Calculated properties

ZnSnBiSb (space group Cc) was studied in PET-OMAD-S (machine-learned potential), where its bulk modulus equals 41 GPa. W substituting for Pt (site 3 of 3) in PtS (space group P42/m) (1 in 16) was studied in r2SCAN meta-GGA, where its substitution energy equals 2.35 eV. a K2HgSnSe4(100) slab (space group I-42m) (12.0 Å slab) was studied in vdW-DF-cx, where its ionization potential equals 5.67 eV. Sn incorporated on the Mg sublattice (next to 12 Cu, 1 In and 3 Mg) in Mg3Cu8In (space group P3m1) (1 out of 9) was studied in PET-OMat-S (machine-learned potential), where its substitution energy equals 0.31 eV.